Formula; System; Theory; Remark; Interstitial-H binding energy (positive if bound) relative to 2 separate H_i 6.9 Å into amorphous InGaZn₄O₇, Fermi energy at the a-InGaZn₄O₇ VBM [eV]; E_bind (>0 if bound) with respect to 2 separate H_i at 6.9 Å inside a-InGaZn₄O₇, EF at the a-InGaZn₄O₇ mid-gap [eV]
V_O + 2 H near the a-Al₂O₃/a-InGaZn₄O₇ interface; 6.4 Å into the amorphous InGaZn4O7 from interface 1; HSE; "one site in one model; a lower structure may be missing; the passivant doesn't stay bonded at the defect; includes a wider rearrangement of the stack; not checked against measurements"; -0.46; -0.46